formula, symmetry, system, method, remark, result
Nb4VGa3, I4/mcm, "(101) surface, d_slab = 4.4 Å", r2SCAN+SOC, -, D(E) averaged from about 0.2 eV below to about 0.2 eV above EF 0.717 states/eV per atom
La3In2Ge, -, "(10-10)-oriented film, roughly 9 angstroms thick, using the ordered phase's crystallographic axes, outermost indium atoms replaced by gallium", GGA-PBEsol, -, D(E) averaged from about 0.2 eV below to about 0.2 eV above EF 0.740 states/eV per atom
Y5Bi4Se, I4/m, "(100) surface, d_slab = 14.5 Å", r²SCAN, -, D(E) averaged from about 0.2 eV below to about 0.2 eV above EF 0.242 states/eV per atom
Hf4ZnAlN2, P-6m2, "(11-20) surface, d_slab = 6.4 Å", GGA-PBEsol, -, D(E) averaged from about 0.2 eV below to about 0.2 eV above EF 0.588 states/eV per atom
WMoIrAg, Pmma, "(001) surface, d_slab = 9.8 Å", HSE, -, D(E) averaged from about 0.2 eV below to about 0.2 eV above EF 0.731 states/eV per atom
MoPAs, Cmc21, "(010) surface, 22.9 Å film", GGA-PBEsol, -, D(E) averaged from about 0.2 eV below to about 0.2 eV above EF 0.271 states/eV per atom
CaAg3Ga3, P21/m, "(010) surface, d_slab = 10.9 Å", r²SCAN, -, D(E) averaged from about 0.2 eV below to about 0.2 eV above EF 0.399 states/eV per atom
TaMo, I4/mmm, "(110) surface, d_slab = 11.2 Å", r²SCAN, -, D(E) averaged from about 0.2 eV below to about 0.2 eV above EF 0.987 states/eV per atom
Ag3In2Sn2, C2/m, -, GGA-PBEsol, -, "D(E) averaged from about 0.2 eV below to about 0.2 eV above EF 0.323 states/eV per atom; Hill-averaged shear modulus GH 10.12 GPa; E_VRH 28.81 GPa; Poisson's ratio (Voigt–Reuss–Hill average) 0.424; polycrystalline P-wave velocity 3.024 km/s; speed of sound (shear waves, polycrystal) 1.099 km/s"
La6NSe3S2, C2/m, "(010) surface, 6.1 Å film", r2SCAN+D4+SOC, -, D(E) averaged from about 0.2 eV below to about 0.2 eV above EF 0.514 states/eV per atom
Zr6AlAs2, P-62m, "(10-10) surface, d_slab = 19.0 Å", r2SCAN+D3(BJ), -, D(E) averaged from about 0.2 eV below to about 0.2 eV above EF 0.693 states/eV per atom
Ag8Cu, P-31m, "(0001) surface, 6.9 Å film", LDA, doubtful, D(E) averaged from about 0.2 eV below to about 0.2 eV above EF 0.266 states/eV per atom
CoV, Pm-3m, "(110) surface, d_slab = 10.1 Å", r²SCAN, doubtful, D(E) averaged from about 0.2 eV below to about 0.2 eV above EF 0.819 states/eV per atom; spin polarization ratio near the Fermi energy 8.01 %; largest single-site spin moment (m_max) 1.717 μB
ScHf3Te8, C2/m, "nanosheet, 1L", HSE06+D3(BJ), -, D(E) averaged from about 0.2 eV below to about 0.2 eV above EF 0.163 states/eV per atom
CaAuAl, P4/nmm, "(100) surface, d_slab = 10.7 Å", r²SCAN, -, D(E) averaged from about 0.2 eV below to about 0.2 eV above EF 0.563 states/eV per atom
Sc2Ni2In, -, "(100)-oriented film, roughly 7 angstroms thick, using the ordered phase's crystallographic axes, outermost nickel atoms replaced by palladium", LDA, -, D(E) averaged from about 0.2 eV below to about 0.2 eV above EF 0.716 states/eV per atom
W2Mo8Cr, C2/m, "(100) surface, d_slab = 15.3 Å", HSE, -, D(E) averaged from about 0.2 eV below to about 0.2 eV above EF 0.494 states/eV per atom
Ti5PtZn2, I4/mmm, "(100) surface, 5.7 Å film", GGA-PBEsol, -, D(E) averaged from about 0.2 eV below to about 0.2 eV above EF 1.632 states/eV per atom
Pd3Au2AgSn6, C2/m, "(100) surface, d_slab = 19.8 Å", r²SCAN, -, D(E) averaged from about 0.2 eV below to about 0.2 eV above EF 0.355 states/eV per atom
W2MoVO8, Cmm2, "(010) surface, d_slab = 3.4 Å", GGA-PBEsol, -, D(E) averaged from about 0.2 eV below to about 0.2 eV above EF 0.487 states/eV per atom; spin polarization ratio near the Fermi energy 33.28 %; largest single-site spin moment (m_max) 1.466 μB
Pd, R-3m, "(0001) surface, d_slab = 20.4 Å", MS1, -, D(E) averaged from about 0.2 eV below to about 0.2 eV above EF 1.948 states/eV per atom
Co8Au, I4/mmm, -, GGA-PBEsol, -, D(E) averaged from about 0.2 eV below to about 0.2 eV above EF 1.003 states/eV per atom; spin polarization ratio near the Fermi energy -68.30 %; Hill-averaged shear modulus GH 106.6 GPa; E_VRH 276.4 GPa; c11 381.0 GPa; c12 113.4 GPa
LuCu2Si2, I4/mmm, "(100) surface, d_slab = 5.8 Å", r²SCAN, doubtful, D(E) averaged from about 0.2 eV below to about 0.2 eV above EF 0.431 states/eV per atom
SrZrPt2, P4/mmm, "(110) surface, d_slab = 9.6 Å", r2SCAN+SOC, -, D(E) averaged from about 0.2 eV below to about 0.2 eV above EF 0.595 states/eV per atom
Nb2RuAl3, P63/mmc, "(10-10) surface, d_slab = 13.4 Å", r2SCAN+SOC, -, D(E) averaged from about 0.2 eV below to about 0.2 eV above EF 0.627 states/eV per atom
Zr5TaZn4, P4/mmm, "(110) surface, d_slab = 9.4 Å", r2SCAN+D3(BJ), -, D(E) averaged from about 0.2 eV below to about 0.2 eV above EF 0.947 states/eV per atom
TaRu6Ga5, Cmmm, "(010) surface, 19.2 Å film", rMS-RPBEl, -, D(E) averaged from about 0.2 eV below to about 0.2 eV above EF 0.718 states/eV per atom
Sc2FeAl4Ge2, I4/mmm, "(101) surface, d_slab = 7.8 Å", GGA-PBEsol, -, D(E) averaged from about 0.2 eV below to about 0.2 eV above EF 0.619 states/eV per atom
BaNiCu2, R-3m, "(11-20) surface, d_slab = 4.2 Å", vdW-DF3-opt1, -, D(E) averaged from about 0.2 eV below to about 0.2 eV above EF 0.701 states/eV per atom
Y3NiGa3Si2, P-62m, "(10-10) surface, d_slab = 11.8 Å", r²SCAN, -, D(E) averaged from about 0.2 eV below to about 0.2 eV above EF 0.303 states/eV per atom
Sc4Pt2AgZn, R-3m, "(11-20) surface, d_slab = 7.0 Å", AM05, -, D(E) averaged from about 0.2 eV below to about 0.2 eV above EF 0.852 states/eV per atom
LaNi4Ge2, I4/mcm, "(101) surface, d_slab = 10.5 Å", GGA-PBEsol, -, D(E) averaged from about 0.2 eV below to about 0.2 eV above EF 0.716 states/eV per atom